The (001) surface plane of Ba2NbO4 in I4/mmm (13.2 Å film) was studied in optPBE-vdW (remark: doubtful: it includes the strain energy of another functional's geometry), where its surface energy σ equals 0.56 J m⁻².
Within HSE12s, the (100) surface plane of Cd5STe4 in I-4m2 (9.0 Å film) (remark: doubtful: it includes the strain energy of another functional's geometry) is found to have a surface energy σ of 0.25 J m⁻².
Within DFT (PBEsol), the (100) surface plane of ThCuPO in P4/nmm (7.7 Å film) is found to have a surface energy σ of 1.54 J m⁻².
Within PET-OMat-S (machine-learned potential), the (110) surface plane of RbKNaSb in F-43m (11.5 Å film) is found to have a surface energy σ of 0.19 J m⁻².
Within DFT (PBEsol), the (101) surface plane of Rb2ZrCl4Br2 in I4/m (11.9 Å film) is found to have a surface energy σ of 0.06 J m⁻².
Within MACE-MPA-0 (machine-learned potential), the (110) surface plane of TiPd2Zn3 in P4mm (6.7 Å film) is found to have a surface energy σ of 1.10 J m⁻².
The (001) surface plane of CaLaCuTe3 in P21/m (9.6 Å film) was studied in r2SCAN meta-GGA, where its surface energy σ equals 0.27 J m⁻².
Within mBEEF, the (100) surface plane of Mg2Ag2In in P4/mbm (11.3 Å film) (remark: doubtful: it includes the strain energy of another functional's geometry) is found to have a surface energy σ of 0.85 J m⁻².